Calculated properties

Crystal  Space group  Case  Theory  Result
NbPS  Immm, no. 71  +1% [100] uniaxial strain  DFT (PBEsol)  longest center-to-vertex distance in the P coordination polyhedron 2.573 Å; strain averaged over the two transverse directions -0.247 %
Sm2Co3Ge5  C2/c  -  DFT (PBE)  V/N 16.8 Å³/atom